1. calcium-doped HfO2 in the polar Pca2_1 phase, Ca on 3.12% of cation sites with compensating V_O on 1.56% of O sites, (001) film at -2% biaxial strain, one quasi-random Hf31CaO63 cell: r2SCAN+rVV10 effective coordination of Ca atoms 5.9, mean interatomic distance from Ca to its bonded neighbors 2.271 angstrom, effective coordination of Hf atoms 6.7, mean interatomic distance from Hf to its bonded neighbors 2.112 angstrom, effective coordination of O atoms 3.4, mean interatomic distance from O to its bonded neighbors 2.113 angstrom
2. gas-phase reaction BMe2(NHMe) → BHMe2 + HN=CH2: ωB97M-V//PBE0-D3(BJ) (remark: not checked against measurements) one-step activation enthalpy at 298 K 255.6 kJ/mol, single-step Gibbs free energy barrier at 298 K and 1 bar 259 kJ/mol, single-step Gibbs free energy barrier at 500 K and 1 bar 260 kJ/mol, single-step Gibbs free energy barrier at 700 K and 1 bar 262 kJ/mol
3. thermal ALD of Mo on Mo(110) from Mo(PhEt)2, then NH3, then H2, doses: 10 Pa for 2 s then 100 Pa for 10 s then 100 Pa for 10 s, with 5 s purges, PhEt: ethylbenzene: a mean-field microkinetic model on optB88-vdW//rev-vdW-DF2 (worse than guessing on published processes) (remark: this model missed its lab check; the model has no sink for the precursor's carbon, so any that stays limits growth; no growth of Mo, with solid MoC favoured; that may be false, as this functional puts deposition too far uphill) net growth per cycle (GPC) of Mo at 200 °C 0.00 atoms/nm², net growth per cycle (GPC) of Mo at 300 °C 0.00 atoms/nm², net growth per cycle (GPC) of Mo at 400 °C 0.062 atoms/nm²
4. single Mo atom on free-standing graphene with a six-atom vacancy (one ring removed) whose 6 edge atoms are each terminated by one F, at the transition state for passing through: r2SCAN+rVV10 (remark: the highest hop lies on one face, not in the crossing) E_def of the sheet 2.38 eV
5. hydroxylated wurtzite ZnO(0001), with 5.6 bridging OH per nm², reaction O-H* + SnMe(NMe2)3 → O-SnMe(NMe2)2* + HNMe2 (first ligand exchange), 1.08 nm² cell: r2SCAN+rVV10 (remark: this method missed its lab check on barriers; the polar slab has an unscreened field) E_a from the adsorbed state 0.28 eV, apparent activation energy (TS relative to the separated reactants) -1.80 eV, backward barrier from the adsorbed products 0.50 eV, energetic span of the reaction path, desorption included (largest rise from any state to a later one) 0.53 eV
6. anatase (TiO2)_8 containing 1 substitutional Si at Ti positions, (001) film at 0% biaxial strain, space group P-42m, the ideal anatase cell's axes a ≤ b: PBEsol on r2SCAN+rVV10 geometries (remark: not checked against measurements) average BEC of Ti along a 6.26 e, mean Born charge of titanium in the b direction 6.26 e, average c-axis Born charge of titanium 5.56 e, average BEC of Si along a 4.88 e, mean Born charge of silicon in the b direction 4.88 e, average c-axis Born charge of silicon 4.40 e
7. reaction CoBr(CO)(g) + e⁻ → Co(CO)⁺(g) + Br⁻(g) + e⁻: PBE0-D3(BJ)//ωB97X-D3(BJ) (remark: not checked against measurements) E_th (thermochemical, 0 K) 7.73 eV
8. migration of hydrogen in the plane of the coincidence interface between Rh(111) and the N-terminated (111) face of TiN, matched at 16:13 surface cells, rotated by 13.9°, TiN strained by -0.4% and -0.4%: DFT-r2SCAN (remark: this method missed its lab check; an idealized interface) segregation energy relative to the most stable site in bulk Rh (negative = favourable) -0.03 eV
9. a free-standing (112) film of 8 cation layers cut from tetragonal (P42/nmc) HfO2, indexed on a 3.6 × 3.6 × 5.2 Å cell, at +1.5% biaxial strain, bare: one-shot HSE06 on r2SCAN+rVV10 orbitals and geometries (remark: not checked against measurements) energy of the bulk counterpart under the same strain above the strain-free bulk P21/c phase 167.2 meV per cation
10. gaseous BMe(PH3), name: methyl(phosphine)boron: r2SCAN-D4//ωB97X-D3(BJ) (remark: not checked against measurements) vertical detachment energy (VDE) of the anion 0.32 eV
11. carbon (space group Fd-3m, #227), In_C at the (111) intrinsic stacking fault, charge -1, relative to its site in the bulk: PBEsol on rescaled r2SCAN geometries (VASP) (remark: not checked against measurements) relative energy of the site with local hexagonal stacking at a distance of 0.3 Å from the middle of the fault -0.955 eV, relative energy of the site with local hexagonal stacking at a distance of 1.8 Å from the middle of the fault -0.343 eV
12. a-InGaZnO (In:Ga:Zn = 1:3:2), O atom (neighbours Ga at 1.83 Å (which has 4 O), Ga at 1.87 Å (4 O), Zn at 1.95 Å (3 O); 3.08 Å from the defect) at interstitial H (charge -1; as H on metal; nearest metals Zn at 1.7 Å, Zn at 1.7 Å, Ga at 2.8 Å, Ga at 3.0 Å and Ga at 3.4 Å): HSE06 on r2SCAN geometries (remark: such values missed their lab check; a learned potential made the glass; usually not the lowest form at this charge; the sign means little, as η is near 1) ¹⁷O quadrupolar coupling constant C_Q 5.67 MHz, η_Q 0.94
13. rhombohedral barium titanium oxide (space group R3m, #160), Sr on the Ba site, with the pure elements as reservoirs: rev-vdW-DF2 with HSE06 band edges (remark: not checked against measurements) formation energy (E_F = E_g/2) -0.03 eV, stable charge state q at midgap E_F 0.00 e
14. seventh intermediate in the aqueous cleavage of the Si-N bond of Si(OSiH3)(NH2)2-NHSiH3 (a cluster model of silicon oxynitride) by water (helped by H3PO4), 3 further explicit waters, etchant at 1 mol/L, associative path; at this point: adduct: B3LYP-D4/C-PCM Si-N bond distance (bond to the leaving group) 1.975 angstrom
15. scission of surface-bound CHCHCC into surface-bound C2H2 and C2 on the Al/Ir termination of IrAl(110): optB88-vdW//rev-vdW-DF2 (remark: not checked against measurements) energy change of the surface reaction, each species adsorbed on its own -0.17 eV
16. bare NiSi(010), in the setting Pnma, whose b is the shortest axis, O atom (in C5MoO5; bonded to C; one of 5 alike) of reacted Mo(CO)6 (split into C5MoO5 (on Ni and Si) and CO (on Ni)), coverage 0.89 per nm²: r2SCAN ΔSCF on r2SCAN+rVV10 geometries (remark: not checked against measurements; the thin slab distorts; the surface is metastable, as it has a lower form; other products may be lower; a charge-transfer final state, so the main line may lie higher) shift in oxygen 1s binding energy, referred to the vacuum level by adding the adsorbate-free surface's work function, from that of oxygen bonded to carbon in molybdenum hexacarbonyl vapor -2.28 eV, final-state (screening) part of the O 1s shift (relative to O bonded to C in gaseous hexacarbonylmolybdenum, after adding the adsorbate-free surface's work function) -2.17 eV
17. a-InGaZnO4 (cooling rate 3 K/ps), O atom (bonded to 2 Ga and 1 Zn; 2.29 Å from the defect) at interstitial H (charge -1; as a hydroxyl; nearest metals Zn at 2.5 Å, Ga at 2.7 Å, Ga at 2.8 Å, Zn at 2.8 Å and In at 2.9 Å): DFT-r2SCAN (remark: such values missed their lab check; a learned potential made the glass; metals trap two of the electrons, and in HSE06 such forms are almost never as stable as charge +1) ¹⁷O quadrupolar coupling constant C_Q 4.87 MHz, η_Q 0.38
18. gas-phase oxidative-addition pathway from Mo(CO)5 + HI to MoHI(CO)5: ωB97M-V//ωB97X-D3(BJ) (remark: this method missed its lab check on transition metals' reaction enthalpies) ΔH_rxn at 298 K -115.0 kJ/mol, Gibbs free energy of the products relative to the reactants at 100 °C and 1 bar -62.8 kJ/mol, Gibbs free energy of the products relative to the reactants at 200 °C and 1 bar -48.4 kJ/mol, Gibbs free energy of the products relative to the reactants at 300 °C and 1 bar -34.1 kJ/mol, Gibbs free energy of the products relative to the reactants at 400 °C and 1 bar -19.8 kJ/mol
19. copper (space group Fm-3m, #225), Co_Cu at the (111) intrinsic stacking fault: RPBE on r2SCAN geometries (remark: not checked against measurements) ΔE_seg (site adjacent to the fault plane, nearest position, negative = segregation favored) 0.059 eV, minimum segregation energy among sites near the fault, negative if attractive -0.005 eV
20. bare (0001) face of ruthenium, reaction HfCp(NMe2)3 → C11H22HfN3* + H* (by C-H scission; HfCp(NMe2)3 = (cyclopentadienyl)tris(dimethylamido)hafnium), 1.01 nm² cell: optB88-vdW//r2SCAN+rVV10 (remark: not checked against measurements) reaction energy before product desorption, relative to the separated reactants -3.07 eV
21. strontium-doped ZrO2 in the polar Pca2_1 phase, Sr on 3.12% of cation sites with compensating V_O on 1.56% of O sites, clamped to the polar phase's (111) plane at +3% biaxial strain, in its own lowest orientation, one quasi-random Zr31SrO63 cell: DFT-r2SCAN (remark: not checked against measurements) short lattice constant of the pseudocubic cell 5.143 angstrom, pseudocubic lattice parameter b_pc, with a_pc ≤ b_pc ≤ c_pc 5.164 angstrom, max(a_pc, b_pc, c_pc) 5.361 angstrom
22. HF2⁻-mediated Si–N bond scission in the SiCN model cluster Si(NH2)3-NHSi(CH3)3 in water, 3 further explicit waters, etchant at 1 mol/L, associative path: PBE0-D3(BJ)/SMD//B3LYP-D4 (remark: this method missed its lab check; probably overstates the barrier, as another protonated group would leave first; ωB97M-V's Si-N barriers are far below those from measured etch rates) overall free-energy barrier ΔG‡ (25 °C, largest climb from the reactants or any earlier minimum) 41.4 kJ/mol, log10 of the Eyring rate constant per bond (s⁻¹) at 25 °C and 1 M etchant 5.5
23. MoH2Cp2 adsorbed on Si-terminated tetragonal MoSi2(112): r2SCAN+rVV10//rev-vdW-DF2 (remark: the same calculation in rev-vdW-DF2 missed its lab check; some starts fell apart, so it may be short-lived) E_ad (negative = bound) -1.46 eV, energy of formation from Mo(s), CH4(g) and H2(g) 11.72 eV
24. F-43m SiGe with [Al_Si] = 1.5×10²¹ cm⁻³ (6.25% of Si sites), ordered alloy, periodic array of neutral dopants, at the undoped r2SCAN lattice, no spin-orbit coupling: LAK on r2SCAN geometries (remark: the same calculation in HSE06 missed its lab check) computed change in E_g on adding as many holes to the undoped host in jellium 0.030 eV, Drude effective mass of the pure host with as many valence-band holes on a homogeneous negative background 0.365 mₑ, unscreened Drude plasma frequency of the pure host with equivalent jellium-compensated hole doping 2.35 eV